Calculations on the reaction O-Mn(C5H5)* + HCOOH → O-Mn(O2CH)* + CpH (co-reactant's ligand exchange; following O-H* + MnCp2 → O-Mn(C5H5)* + CpH; the grafted Mn is bonded to one O and one OH of the surface) on silanol-terminated SiO2(101) in the α-cristobalite structure, αOH = 4.9 OH/nm² (single silanols only) (1.63 nm² cell) with HSE06-D3(BJ)//r2SCAN+rVV10 (remark: r2SCAN+rVV10 missed its lab check on barriers; the reference surface isn't in its lowest form; the reference surface relaxed to a lower form; the surface rearranged as it relaxed) yield an activation barrier from the adsorbed state of 0.47 eV, a transition-state energy relative to the separated reactants of -0.50 eV, a reverse reaction barrier relative to the adsorbed product state of 0.60 eV and an energetic span of the reaction path, desorption included (largest rise from any state to a later one) of 0.65 eV.